First-principles data

Q: What does HSE06+D3 give for ZrNF (space group P-421m)?
A: The average volume per atom is 12.2 Å³/atom.

Task: estimate the r2SCAN solubility by mass action in a pair-diffusion simulation result for a doped Si layer (d = 22 nm, N_P = 4×10²⁰ cm⁻³) on a substrate with N_In = 1×10¹⁸ cm⁻³ after t = 0.0018 s at T = 1250 °C.
Answer: active dopant concentration at the surface 30.5 10¹⁹ cm⁻³

Task: estimate the r2SCAN+rVV10 result for sodium carbonate(001) surface (space group C2/m).
Answer: E<sub>vac</sub> − E<sub>VBM</sub> 4.01 eV

Task: estimate the r2SCAN+rVV10 result for AgGaSnS4 (space group I-4).
Answer: ρ 4.31 g/cm3, energy relative to the most stable decomposition products 37 meV per atom and E<sub>coh</sub> per atom 3.68 eV atom⁻¹

Task: estimate the VASP (PBEsol, Makov-Payne) result for Sn–V<sub>O</sub>–Ti complex (threefold O site) in polar-phase HfO<sub>2</sub> for Δμ(O) = −4.5 eV.
Answer: thermal trap depth (1st electron) 2.58 eV, optical trap depth of the first electron 3.76 eV and E<sub>binding</sub> 0.665 eV

Task: estimate the evGW0 from PBE result for layered α-lithium aluminate.
Answer: smallest direct gap from eigenvalue self-consistent GW0 10.18 eV

Task: estimate the r2SCAN+rVV10 result for KBaBe<sub>3</sub>P<sub>3</sub>(001) surface (space group P4/nmm).
Answer: surface energy γ 0.13 J/m^2

Task: estimate the DFT code (r2SCAN) result for InSe, doped with 10^17.1 cm⁻³ Cd, grown at 570 °C with anion share 1.
Answer: log₁₀ of the valence-band hole concentration in cm⁻³ 17.03, log₁₀(compensating charge density/cm⁻³) 14.11, log10 of the solid solubility limit in atoms/cm³ 17.16 and supersaturation of the dopant -0.0120 eV

Task: estimate the HSE (25% exact exchange in Si, 33% in Ge) defect energies in mass action result for Ga-doped Ge (10^20.12 cm⁻³) grown at 600 °C.
Answer: log₁₀ of the valence-band hole concentration in cm⁻³ 20.12 and supersaturation of the dopant -0.202 eV

Q: What does r2SCAN give for tetragonal lithium strontium titanium sulfide (Li₂SrTiS₄) (space group I4̄2m, No. 121)?
A: The average volume per atom is 21.6 Å³/atom.

Task: estimate the r2SCAN result for ScCoSn (space group Pnma).
Answer: volume magnetization μ<sub>0M</sub> 0.00 T, magnitude of the spin polarisation P at the Fermi energy 0.0 % and magnetic energy difference ΔE = E<sub>other</sub> − E<sub>FM</sub> (lowest-energy other order) -64 meV per magnetic atom

Q: What does PBE give for Ce<sub>2</sub>Os (space group I4/mmm)?
A: The enthalpy of formation is -0.12 eV atom⁻¹.

Task: estimate the DFT code (r2SCAN-D4) result for CFI (SiO<sub>2</sub>) at 3 bar and 330 K (SF<sub>6</sub> only).
Answer: heat released on adsorption 36.1 kJ mol⁻¹

Task: estimate the r2SCAN result for K<sub>2</sub>SrBr<sub>3</sub>Cl (space group C2).
Answer: total magnetic moment per atom 0.00 μB per atom

Q: What does r2SCAN give for Ti4WCuC4 (space group P-6m2)?
A: The computed band gap is 0.00 eV.

Q: What does r2SCAN give for Zn2AlAsO6 (space group R3)?
A: The ρ is 5.66 g/cm3, the energy relative to the most stable decomposition products is 37 meV per atom and the E<sub>coh</sub> per atom is 4.62 eV atom⁻¹.

Q: What does our DFT code (LDA, charged gate) give for CN/Si<sub>1</sub>Ge<sub>1</sub>/Br under 2% tensile strain with an electron density of 2.5×10¹³ cm⁻²?
A: The electric-field-induced change in E<sub>g</sub> is -35 meV.

Q: What does r2SCAN+rVV10 give for molybdenum dihydride (space group P6<sub>3</sub>mc)?
A: The average volume per atom is 6.9 Å³/atom.

Task: estimate the r2SCAN result for Pd<sub>2</sub>Pt<sub>3</sub>Ga(001) surface (space group C2/m).
Answer: surface energy γ 1.32 J/m^2

Q: What does r2SCAN give for K2MgF4 (space group I4/mmm)?
A: The ρ is 2.88 g/cm3, the energy relative to the most stable decomposition products is -3 meV per atom and the E<sub>coh</sub> per atom is 4.39 eV atom⁻¹.
Measurements on it find a density of 2.88 g/cm³ (pycnometry).

Q: What does r2SCAN+rVV10 give for K3LuI6 (space group R3)?
A: The ρ is 3.88 g/cm3, the energy relative to the most stable decomposition products is 25 meV per atom and the E<sub>coh</sub> per atom is 3.20 eV atom⁻¹.

Task: estimate the HSE06 result for cadmium bromide (space group I-42d).
Answer: computed E<sub>g</sub>^dir 3.74 eV
Experimentally, CdBr2 (R-3m) has a band gap of 4.5 eV.

Task: estimate the an estimate of Eu²⁺'s light (r2SCAN+U ΔSCF and a learned potential's force constants, scaled to measurement) result for Sr2BeBr6 (space group C2).
Answer: estimated photon energy of the 5d–4f luminescence of divalent europium 3.00 eV

Task: estimate the r2SCAN result for Na<sub>10</sub>Li<sub>18</sub>Si<sub>7</sub>O<sub>28</sub> (space group P1).
Answer: average volume per atom 10.5 Å³/atom

Task: estimate the r2SCAN+rVV10, against HSE06's band edges result for Na<sub>Pb</sub> in PbThTe<sub>3</sub> (space group Pnma).
Answer: donor ionization energy ΔE<sub>D</sub> from the conduction band edge 1.68 eV, acceptor charge transition level referenced to the VBM 0.06 eV and min(E<sub>T</sub> − E<sub>V</sub>, E<sub>C</sub> − E<sub>T</sub>) for the deepest defect level 0.06 eV

Q: What does HSE06 give for KZnP (space group P-6m2)?
A: The computed band gap is 1.57 eV.

Q: What does G0W0@r2SCAN give for Tl<sub>2</sub>AlSe<sub>2</sub>Br (space group I-4m2)?
A: The one-shot GW band gap is 2.30 eV.

Q: What does HSE06+D3 give for YSbO3 (space group R-3)?
A: The computed E<sub>g</sub>^dir is 4.73 eV, the ρ is 5.01 g/cm3 and the energy relative to the most stable decomposition products is 185 meV per atom.

Q: What does r2SCAN ΔSCF with a full core hole give for F–Si–O–Si(NH)–NH2 dimers at −1% strain?
A: The shift of the nitrogen 1s core level is 0.21 eV and the Si(2p) core-electron binding energy shift at the left atom is 2.02 eV.

Task: estimate the HSE06 result for aluminum monoxycarbide (space group R-3m).
Answer: computed band gap 3.06 eV

Task: estimate the r2SCAN result for AuRhF6 (space group R-3).
Answer: ρ 6.60 g/cm3, energy relative to the most stable decomposition products 51 meV per atom and E<sub>coh</sub> per atom 3.20 eV atom⁻¹

Q: What does r2SCAN+D4 give for boron oxyfluoride(120) surface (space group Pmn2<sub>1</sub>)?
A: The surface energy γ is 0.21 J/m^2.